Computed values

Q: What does r2SCAN+rVV10 give for a single Sn adatom on Cl-terminated Si(111) (one Cl per surface Si atom) (remark: may depend on the cell and k-mesh)?
A: The distance to the nearest Cl atom (at the easiest hop's saddle) is 2.65 Å, the height above the clean surface's outermost atom (at the easiest hop's saddle) is 1.28 Å and the magnitude of its Hirshfeld spin moment (at the easiest hop's saddle) is 0.73 μB.